Within ωB97M-V/SMD//B3LYP-D4 with no outer waters, aqueous [Cu(C3H2O4)(H2O)3] (square pyramidal, doublet, ligand bound by 2 carboxyl O; ligand, in any protonation state: malonate) is found to have a HOMO energy level (E_HOMO) of -9.887 eV, a LUMO energy (may be a diffuse state) of -0.544 eV, a solvation free energy (continuum model) of -243.0 kJ/mol and a dipole moment of 20.93 D.

Within HSE06 on r²SCAN geometries, an O atom (neighbours Ga at 1.88 Å (which has 4 O), Ga at 1.92 Å (3 O), Ga at 1.96 Å (5 O); 2.39 Å from the defect) at an O vacancy (charge +1; the missing O was bonded to 1 In and 2 Ga; nearest metals Ga at 1.5 Å, Ga at 2.5 Å, In at 2.6 Å, In at 3.4 Å and Ga at 3.6 Å) in amorphous oxide of In and Ga in the atomic ratio 1:5 (remark: not checked against measurements; a learned potential made the glass; this form is never the stable one in HSE06) is found to have an isotropic hyperfine interaction constant of the ¹⁷O nucleus of -85.0 MHz, a principal ¹⁷O HFCC (smallest in magnitude) of -74.0 MHz, an oxygen-17 principal hyperfine parameter A of intermediate magnitude of -74.0 MHz and a principal value of A(¹⁷O) with the largest magnitude of -106 MHz.

Interstitial Ru in wurtzite CdS (P63mc) was studied in r²SCAN+rVV10 with HSE06 band edges (remark: a lower state may be missing), where its lowest stable charge state equals 0.00 e.

Within rev-vdW-DF2, the band of the bend of NH bonded to two Si (2 modes per cell) at the reacting site before the step Mo(CO)6 → Mo(CO)5* + CO on β-Si3N4(0001) with 6.0 NH2 and 6.0 NH per nm² (1.5 nm² cell) (remark: such values missed their lab check in r2SCAN+rVV10) is found to have a harmonic freq. (intensity-weighted avg.) of 1187 1/cm.